First-principles data

formula & space group & case & functional & result & observed \\
\hline
Li$_3$Ni$_8$B$_6$ & C222 & - & DFT-PBE & crystallographic density D$_x$ 5.32 g/cc; decomposition energy (negative if stable) 77 meV/atom; E$_{coh}$ per atom 4.99 eV atom⁻¹; D(E$_F$) 0.51 per eV per atom & - \\
Cs$_4$As$_2$O$_7$ & Cm & - & DFT-PBE & crystallographic density D$_x$ 3.91 g/cc; decomposition energy (negative if stable) 35 meV/atom; E$_{coh}$ per atom 3.96 eV atom⁻¹ & - \\
SrLaTiMoO$_6$ & Pc & - & DFT-r2SCAN & crystallographic density D$_x$ 6.18 g/cc; decomposition energy (negative if stable) 35 meV/atom; E$_{coh}$ per atom 6.44 eV atom⁻¹ & - \\
YZrN$_2$Cl & P3m1 & - & DFT-PBE & crystallographic density D$_x$ 4.54 g/cc; decomposition energy (negative if stable) 10 meV/atom; E$_{coh}$ per atom 6.28 eV atom⁻¹ & - \\
GaGe$_2$Br$_7$ & P$\bar{1}$ & - & r²SCAN+D4 & crystallographic density D$_x$ 3.93 g/cc; decomposition energy (negative if stable) 3 meV/atom & - \\
LaPSe & Pnma & - & DFT-PBE & crystallographic density D$_x$ 5.66 g/cc; E$_{coh}$ per atom 4.94 eV atom⁻¹; D(E$_F$) 0.04 per eV per atom & - \\
Nd$_2$GaGe$_2$ & Cmcm & - & DFT-r2SCAN & crystallographic density D$_x$ 7.10 g/cc; decomposition energy (negative if stable) 8 meV/atom; D(E$_F$) 0.39 per eV per atom & - \\
Mn$_{15}$AlO$_{24}$ & R$\bar{3}$ & - & r²SCAN+U & crystallographic density D$_x$ 4.90 g/cc; decomposition energy (negative if stable) 0 meV/atom & - \\
alpha-alumina & R$\bar{3}$c & - & DFT-PBE & crystallographic density D$_x$ 3.87 g/cc; decomposition energy (negative if stable) -275 meV/atom; E$_{coh}$ per atom 6.23 eV atom⁻¹ & density 3.96 g/cm³ (ceramic, sintered), cohesive energy 6.342 eV per atom (hexagonal, 0 K) \\
Li5HgTl & R3m & - & DFT-r2SCAN & crystallographic density D$_x$ 5.84 g/cc; decomposition energy (negative if stable) 4 meV/atom; E$_{coh}$ per atom 1.77 eV atom⁻¹; D(E$_F$) 0.36 per eV per atom & - \\
AlHSe & P21/c & - & r²SCAN+rVV10 & crystallographic density D$_x$ 3.47 g/cc; E$_{coh}$ per atom 3.48 eV atom⁻¹ & - \\
tetragonal MnFeAs & P4/nmm & - & DFT-r2SCAN & crystallographic density D$_x$ 7.01 g/cc; decomposition energy (negative if stable) 7 meV/atom; E$_{coh}$ per atom 3.88 eV atom⁻¹; D(E$_F$) 0.04 per eV per atom & - \\
Mg$_3$NiS$_4$ & R$\bar{3}$m & - & DFT-r2SCAN & crystallographic density D$_x$ 3.22 g/cc; decomposition energy (negative if stable) 42 meV/atom; E$_{coh}$ per atom 4.03 eV atom⁻¹ & - \\
La$_2$NiPtO$_6$ & R$\bar{3}$ & - & r²SCAN+U & crystallographic density D$_x$ 8.42 g/cc; decomposition energy (negative if stable) -44 meV/atom & - \\
lead selenide (PbSe) & I2$_1$3 & - & DFT-PBE & crystallographic density D$_x$ 8.50 g/cc; decomposition energy (negative if stable) 231 meV/atom; E$_{coh}$ per atom 3.12 eV atom⁻¹ & PbSe (Fm-3m): density 8.15 g/cm³ (300 K), cohesive energy 523 kJ/mol (heats of formation) \\
wurtz-stannite Li$_2$CdSiS$_4$ & - & - & DFT-r2SCAN & crystallographic density D$_x$ 2.84 g/cc; decomposition energy (negative if stable) -31 meV/atom; E$_{coh}$ per atom 3.73 eV atom⁻¹ & density 2.88 g/cm³ (orthorhombic, X-ray density) \\
LuBiO3 & Pnma & - & r²SCAN+rVV10 & crystallographic density D$_x$ 10.65 g/cc; decomposition energy (negative if stable) 74 meV/atom; E$_{coh}$ per atom 5.69 eV atom⁻¹ & - \\
half-Heusler YAuPb & - & - & DFT-PBE & crystallographic density D$_x$ 10.19 g/cc; decomposition energy (negative if stable) -66 meV/atom; E$_{coh}$ per atom 4.09 eV atom⁻¹; D(E$_F$) 0.07 per eV per atom & - \\
bismuth chloride (BiCl$_3$) & Cmcm & - & DFT-r2SCAN & crystallographic density D$_x$ 4.96 g/cc; decomposition energy (negative if stable) 10 meV/atom; E$_{coh}$ per atom 2.68 eV atom⁻¹ & BiCl3 (phase not stated): density 4.75 g/cm³ (298 K), cohesive energy 2.47 eV per atom (heats of formation) \\
EuZrN2 & R-3m & - & DFT-r2SCAN & crystallographic density D$_x$ 8.10 g/cc; decomposition energy (negative if stable) -146 meV/atom; E$_{coh}$ per atom 6.09 eV atom⁻¹; D(E$_F$) 0.58 per eV per atom & - \\
potassium dihydrogen arsenate (KH$_2$AsO$_4$) & Fdd2 & - & r²SCAN+rVV10 & crystallographic density D$_x$ 2.96 g/cc; decomposition energy (negative if stable) -26 meV/atom; E$_{coh}$ per atom 3.99 eV atom⁻¹ & KH2AsO4 (I-42d): density 2.85 g/cm³ \\
Mg$_3$MnO$_4$ & I4/mmm & - & r²SCAN+U & crystallographic density D$_x$ 4.06 g/cc; decomposition energy (negative if stable) 24 meV/atom & - \\
Laves phase CsBi$_2$ & - & - & DFT-r2SCAN & crystallographic density D$_x$ 7.81 g/cc; E$_{coh}$ per atom 2.10 eV atom⁻¹; D(E$_F$) 0.44 per eV per atom & - \\
LaRh$_2$Tl & P6$_3$/mmc & - & DFT-PBE & crystallographic density D$_x$ 10.77 g/cc; decomposition energy (negative if stable) 134 meV/atom; E$_{coh}$ per atom 4.80 eV atom⁻¹; D(E$_F$) 0.49 per eV per atom & - \\
LuFe$_2$P$_2$ & I4/mmm & - & DFT-PBE & crystallographic density D$_x$ 8.63 g/cc; E$_{coh}$ per atom 5.18 eV atom⁻¹; D(E$_F$) 0.48 per eV per atom & - \\
silicon diarsenide (SiAs$_2$) & P$\bar{3}$m1 & - & r²SCAN+rVV10 & crystallographic density D$_x$ 4.43 g/cc; decomposition energy (negative if stable) 185 meV/atom; E$_{coh}$ per atom 3.57 eV atom⁻¹; D(E$_F$) 0.27 per eV per atom & SiAs2 (Pbam): density 4.3 g/cm³ \\
mercurous nitrate (HgNO$_3$) & P$\bar{1}$ & - & r²SCAN+rVV10 & crystallographic density D$_x$ 5.71 g/cc; E$_{coh}$ per atom 3.15 eV atom⁻¹ & - \\
CoAlF₆ & P1̄ & - & r²SCAN+U & crystallographic density D$_x$ 3.71 g/cc; decomposition energy (negative if stable) 21 meV/atom & - \\
Co$_3$CrO$_8$H$_4$ & R3 & - & r²SCAN+rVV10 & crystallographic density D$_x$ 5.59 g/cc; decomposition energy (negative if stable) 107 meV/atom; E$_{coh}$ per atom 4.53 eV atom⁻¹ & - \\
La$_3$Pt$_5$Si & P$\bar{6}$2m & - & DFT-r2SCAN & crystallographic density D$_x$ 11.66 g/cc; decomposition energy (negative if stable) 39 meV/atom; E$_{coh}$ per atom 6.17 eV atom⁻¹; D(E$_F$) 0.69 per eV per atom & - \\
MgThF$_6$ & R$\bar{3}$ & NSP calculation & r²SCAN+rVV10 & crystallographic density D$_x$ 5.28 g/cc; E$_{coh}$ per atom 5.84 eV atom⁻¹ & - \\
VNiRb$_2$Cl$_6$ & Fm$\bar{3}$m, No. 225 & - & r²SCAN+rVV10 & crystallographic density D$_x$ 3.50 g/cc; decomposition energy (negative if stable) 58 meV/atom; E$_{coh}$ per atom 3.72 eV atom⁻¹ & - \\